single Ca atom on unsupported 1H-phase WS2 monolayer with one substitutional O at an upper-face S site, adatom binding site reached from the lower side by r2SCAN+rVV10 (remark: the spin state depends on the k-mesh) -> Hirshfeld atomic spin moment, Ca 0.67 μ_B, total magnetic moment 0.0 μ_B